Simulation summary

When O vacancy with added N near the amorphous ZrO2/amorphous Al2O3 interface (z = 0.1 Å into amorphous Al2O3, with z = 0 at interface 1) is calculated with DFT (r2SCAN) (remark: one site in one model; the defect moves or rebonds away from this site; not checked against measurements), the energy gain on capture of a free N atom (positive if bound) without change of the charge state +1 is 3.79 eV.

We ran ωB97X-D3(BJ) on Cu(dmap)2 + CH3 → Cu(CH3N(CH3)CHCH(CH3)O)(dmap) + CH4 in the gas phase (dmap: 1-dimethylamino-2-propoxide) and found that its activation entropy at 298 K and 1 bar relative to the separated reactants on the singlet surface is -146.9 J/(mol K) and its ZPVE term in the enthalpy barrier for the singlet channel with respect to infinitely separated reactants is 0.9 kJ mol⁻¹.

When a Zn atom (bonded to 5 O; 2.64 Å from the defect) at interstitial H (charge +1; as a hydroxyl; nearest metals Zn at 2.4 Å, Zn at 2.5 Å, Zn at 2.5 Å, Zn at 2.6 Å and Zn at 2.8 Å) in amorphous Ga-Zn oxide (Ga:Zn = 1:5) is calculated with DFT (r2SCAN) (remark: not checked against measurements; a learned potential made the glass; includes a lasting rearrangement of the glass; without the cell's charged background, about 0.2 eV higher per unit of positive charge; with the core hole its sign may differ), the ΔEB(Zn 1s, initial state) with respect to the pristine-film Zn average is -0.18 eV and the Zn 1s binding energy shift without final-state effects, relative to the same atom in the absence of the defect is -0.06 eV.

We ran DFT (r2SCAN) on an O atom (bonded to 2 In and 2 Zn; 2.49 Å from the defect) at an O vacancy with one H 2.6 Å away (charge -1; as H on metal; the missing O was bonded to 2 In and 2 Zn; the metals nearest to the vacant site are Zn at 1.6 Å, In at 1.9 Å, In at 2.1 Å, Zn at 2.5 Å and Zn at 3.5 Å) in amorphous 2:1:1 indium-gallium-zinc oxide (remark: not checked against measurements; a learned potential made the glass; metals trap two of the electrons, and in HSE06 such forms are almost never as stable as charge +1; without the cell's charged background, about 0.2 eV higher per unit of positive charge; with the core hole its sign may differ) and found that its ΔEB(O 1s, initial state) with respect to the pristine-film O average is 0.53 eV and its O 1s binding energy shift without final-state effects, relative to the same atom in the absence of the defect is 0.25 eV.

When gaseous ReO(NH2) (name: amidooxorhenium) is calculated with G0W0@ωB97X-D3(BJ)//ωB97X-D3(BJ) (remark: not checked against measurements), the binding energy of occupied level 7, counted from the highest, with levels of like energy grouped is 12.5 eV, the binding energy of occupied level 8, counted from the highest, with levels of like energy grouped is 13.1 eV, the binding energy of occupied level 9, counted from the highest, with levels of like energy grouped is 13.4 eV, the binding energy of occupied level 10, counted from the highest, with levels of like energy grouped is 13.6 eV, the binding energy of occupied level 11, counted from the highest, with levels of like energy grouped is 15.7 eV and the binding energy of occupied level 12, counted from the highest, with levels of like energy grouped is 17.8 eV.

When a manganese substitutional on zirconium in ordered Hf0.5Zr0.5O2 in P-1 (ordered phase of the alloy) is calculated with DFT (r2SCAN) (remark: this charge state isn't settled), the dNN(Mn–O) at q = +3 is 1.70 Å and the off-center displacement of Mn (charge state +3) is 0.61 Å.

When osmium diffusion by exchange with a vacancy in rhodium aluminide in Pm-3m (at a Rh lattice site with a paired Rh vacancy, rich limits bounded by the pure elements or by spontaneously forming vacancies, no competing compounds included) is calculated with optB86b-vdW on r²SCAN geometries (remark: the same calculation in r2SCAN missed its lab check; diffusion in real samples may be far faster), the Rh-rich activation energy for diffusion via equilibrium vacancies is 6.19 eV and the Al-rich activation energy for diffusion via equilibrium vacancies is 4.46 eV.

We ran ωB97M-V/SMD//B3LYP-D4 with 12 explicit outer waters on the aqueous equilibrium [B(OH)4]⁻ + C6H8O7 ⇌ [B(C6H5O7)(OH)]⁻ + 3 H2O (ligand, in any protonation state: citrate) (remark: not checked against measurements, and ωB97M-V/SMD's mean absolute error on binding constants is 2.5 log units) and found that its decimal logarithm of the equilibrium constant K at 25 °C is 6.0 and its standard Gibbs free energy of reaction at 25 °C is -34.4 kJ mol⁻¹.